First-principles data

InGaO₃(112̄0)/RuSe₂(100)
functional: r2SCAN+rVV10
ideal work of separation (W_sep): 0.963 J/m^2
shortest interfacial contact distance: 2.20 Å
interface dipole: 0.0124 eV

PrAlO₃(112̄0)/InAs(110)
functional: r2SCAN+rVV10
ideal work of separation (W_sep): 0.826 J/m^2
shortest interfacial contact distance: 2.17 Å
interface dipole: -0.356 eV

SrH₂(001)/tetragonal BaTiO₃(100)
functional: r2SCAN+rVV10
ideal work of separation (W_sep): 1.64 J/m^2
shortest interfacial contact distance: 1.76 Å
interface dipole: -0.0748 eV

K₂Te(110)/CsCl(110)
functional: r2SCAN+rVV10
ideal work of separation (W_sep): 0.447 J/m^2
shortest interfacial contact distance: 3.29 Å
interface dipole: 0.987 eV

ZnSnF₆(011̄2)/ZnO(112̄0)
functional: r2SCAN+rVV10
ideal work of separation (W_sep): 1.33 J/m^2
shortest interfacial contact distance: 2.02 Å
interface dipole: 2.34 eV

RbLaSe₂(101̄1)/trigonal Pr₂O₃(0001), lattice match 3
functional: r2SCAN+rVV10
ideal work of separation (W_sep): 0.695 J/m^2
shortest interfacial contact distance: 2.23 Å
interface dipole: -0.298 eV

hexagonal CdS(101̄0)/GeS₂(001)
functional: r2SCAN+rVV10
ideal work of separation (W_sep): 0.234 J/m^2
shortest interfacial contact distance: 2.98 Å
interface dipole: 0.441 eV

Pd(100)/CsCuO(110)
functional: r2SCAN+rVV10
remark: this method failed a lab check: work of separation
ideal work of separation (W_sep): 0.601 J/m^2

HfSi₂(010)/CdTe(110)
functional: r2SCAN+rVV10
remark: this method failed a lab check: work of separation
ideal work of separation (W_sep): 1.18 J/m^2

Li(111)/LiZn(111)
functional: r2SCAN+rVV10
ideal work of separation (W_sep): 1.17 J/m^2
shortest interfacial contact distance: 2.45 Å
contact potential difference Φ(film) − Φ(substrate): -0.0705 eV

TiAlN₂(001) [rock salt (100)]/PbF₂(111)
functional: r2SCAN+rVV10
remark: this method failed a lab check: work of separation
ideal work of separation (W_sep): 1.70 J/m^2

ZrTe₅(010)/Al(110)
functional: r2SCAN+rVV10
ideal work of separation (W_sep): 0.508 J/m^2
shortest interfacial contact distance: 2.86 Å
contact potential difference Φ(film) − Φ(substrate): 0.339 eV